First-principles data

When ZnAl<sub>2</sub>Se<sub>3</sub>Te (P1) is calculated with PBEsol, the incompressibility is 40 GPa.

We ran PET-MAD-S 1.6 (machine-learned potential) on Cu<sub>2</sub>ZnGeTe<sub>4</sub> (I-42m) (-1.5% uniaxial deformation along [100]) and found that its strain energy is 0.778 meV/atom and its uniaxial stress σ (positive in tension) is -0.597 GPa.